When the gas-phase dissociation S(OtBu)2⁻ → S(OtBu) + OtBu⁻ is calculated with ωB97M-V//ωB97X-D3(BJ) (remark: not checked against measurements), the 0 K dissociation energy is 1.02 eV.

When the gas-phase dissociation NbCl5(thf)⁺ → NbCl5⁺ + THF (thf: tetrahydrofuran) is calculated with ωB97M-V//ωB97X-D3(BJ) (remark: not checked against measurements), the 0 K dissociation energy is 1.81 eV.

We ran ωB97M-V//ωB97X-D3(BJ) on the gas-phase dissociation SeMePh⁻ (in loosely held pieces) → SeMe + Ph⁻ (remark: not checked against measurements; the ion is at best metastable) and found that its 0 K dissociation energy is 1.77 eV.

When the gas-phase dissociation BCl2(iPr-amd)⁻ → BCl2⁻ + iPr-amd (iPr-amd: N,N'-diisopropylacetamidinato) is calculated with ωB97M-V//ωB97X-D3(BJ) (remark: not checked against measurements), the 0 K dissociation energy is 4.18 eV.